{"formula": "homogeneous gas-phase silylation step Ta(CH3O)5 + SiH4 → Ta(CH3O)4(SiH3) + CH3OH", "xc": "ωB97M-V//ωB97X-D3(BJ)", "remark": "not checked against measurements", "ΔrH(298 K) [kJ/mol]": 129.6, "reaction Gibbs free energy (T = 100 °C, p = 1 bar) [kJ/mol]": 120.0, "reaction Gibbs free energy (T = 200 °C, p = 1 bar) [kJ/mol]": 117.4, "reaction Gibbs free energy (T = 300 °C, p = 1 bar) [kJ/mol]": 114.8, "reaction Gibbs free energy (T = 400 °C, p = 1 bar) [kJ/mol]": 112.2}
{"formula": "Sn on the Ti site at the (011) twin boundary in C54 TiSi2", "case": "one solute atom per 1.13 nm², with a the shortest axis and c the longest", "xc": "RPBE", "remark": "not checked against measurements", "E_seg at the most stable segregation site, relative to a substitutional site in bulk TiSi2 (negative if bound) [eV]": -0.79}
{"formula": "NiSi", "sg": "Pnma", "case": "randomly placed Zn atoms on Si sites, 12.0 per 100 lattice sites, or 24% of the Si sites", "xc": "GGA-PBEsol", "remark": "a cell changed shape, which a film might not allow", "shortest Zn–Zn distance [Å]": 2.52, "smallest separation between any zinc atom and its nearest silicon neighbour [Å]": 2.46, "smallest separation between any zinc atom and its nearest nickel neighbour [Å]": 2.30, "shortest Si–Si distance [Å]": 2.51, "smallest separation between any silicon atom and its nearest nickel neighbour [Å]": 2.19, "shortest Ni–Ni distance [Å]": 2.45}
{"formula": "bare Mo(110)", "case": "one impact of a neutral 50 eV Ar atom, incident along the normal, aimed at a point 0.1 Å from the middle of the widest gap between the top atoms, on a line that passes 1.56 Å from Mo at the top and 1.72 Å from Mo at the top, slab at 0 K, depths below the host's highest atom, negative above it", "xc": "r²SCAN molecular dynamics", "remark": "one trajectory, not a mean", "kinetic energy of the substrate at t = 0.8 fs [eV]": 0.00, "kinetic energy of the substrate at t = 5 fs [eV]": 0.00, "kinetic energy of the substrate at t = 9.2 fs [eV]": 0.00, "kinetic energy of the substrate at t = 13.4 fs [eV]": 0.00, "kinetic energy of the substrate at t = 17.7 fs [eV]": 0.04, "kinetic energy of the substrate at t = 22.4 fs [eV]": 0.67}